First-principles data

Task: estimate the DFT-r2SCAN result for Ag$_{5}$BiSe$_{5}$ [C2/m].
Answer: L* (CIELAB colour) 68, redness (a*) 0.00, b* value -1 and CIE 1976 a,b chroma 1

Task: estimate the DFT-r2SCAN result for Nb4Ni2N [Fd-3m].
Answer: L* (CIELAB colour) 78, redness (a*) 1, b* value 2 and CIE 1976 a,b chroma 2

Task: estimate the DFT-r2SCAN result for Mg$_{4}$AgAu [C2/m].
Answer: L* (CIELAB colour) 90, redness (a*) 0.00, b* value -2 and CIE 1976 a,b chroma 2

Task: estimate the DFT-r2SCAN result for Ni$_{3}$RhGe$_{4}$ [Pm].
Answer: L* (CIELAB colour) 77, redness (a*) -1, b* value 3 and CIE 1976 a,b chroma 3

Q: What does DFT-r2SCAN give for SrPdAl$_{5}$ [P4/mmm]?
A: The L* (CIELAB colour) is 84, the redness (a*) is -1, the b* value is 3 and the CIE 1976 a,b chroma is 3.

Q: What does DFT-r2SCAN give for La2Cu3Al [P63/mmc]?
A: The L* (CIELAB colour) is 85, the redness (a*) is -3, the b* value is 2 and the CIE 1976 a,b chroma is 3.

Q: What does DFT-r2SCAN give for CaY2Pt9 [R-3m]?
A: The L* (CIELAB colour) is 82, the redness (a*) is 0.00, the b* value is 5 and the CIE 1976 a,b chroma is 5.

Q: What does r2SCAN+rVV10 give for PrTe2Se [Cmcm]?
A: The L* (CIELAB colour) is 78, the redness (a*) is 11, the b* value is 18 and the CIE 1976 a,b chroma is 21.